Q: What does LDA give for BAlN2 (Pca21) ((001) biaxial strain, ε = +1.5%)?
A: The reciprocal of the direction-averaged inverse hole effective mass is 0.671 mₑ.

Task: estimate the r2SCAN result for Bi2WO6 (C2/m) (-4.5% uniaxial strain along [010]).
Answer: reciprocal of the direction-averaged inverse hole effective mass 2.490 mₑ and σ_uniaxial (tensile > 0) -11.88 GPa